Calculated properties

When a neutral Zn-on-Mg antisite in MgIrZn (C2/m) (36-atom cell) is calculated with PBEsol, the density of states within about 0.4 eV of the Fermi level is 0.557 states/eV per atom.
When S on the C site (site 1 of 3) in CrZrTaC3 (#44) (1 in 15) is calculated with MVS, the density of states within about 0.4 eV of the Fermi level is 0.301 states/eV per atom, the spin polarisation near the Fermi level is 24.78 %, the net spin moment of the cell is 11.56 μB and the largest spin moment on one atom is 2.605 μB.
When BaAu6Si8 (#148) is calculated with TM, the density of states within about 0.4 eV of the Fermi level is 0.356 states/eV per atom.
We ran r²SCAN+SOC on Hf substituting for Sc in Sc2NbSi2 (P4/mbm) (1 in 12) and found that its density of states within about 0.4 eV of the Fermi level is 0.722 states/eV per atom.
We ran MS-PBEl on neutral N in an interstitial position in Mg2TaPd9 (#123) (24-atom cell) and found that its density of states within about 0.4 eV of the Fermi level is 0.558 states/eV per atom.
We ran HSE06 on a neutral Ca vacancy defect in CaHg2 (#191) (36-atom cell) and found that its density of states within about 0.4 eV of the Fermi level is 0.411 states/eV per atom.
We ran HSE06 on W on the Ti site (14-fold site) in Ti2Pt2Cu2InAl (#115) (1 in 8) (remark: doubtful) and found that its density of states within about 0.4 eV of the Fermi level is 0.218 states/eV per atom.
When a neutral Al interstitial in MnAl5 (#11) (36-atom cell) is calculated with LDA, the density of states within about 0.4 eV of the Fermi level is 0.489 states/eV per atom.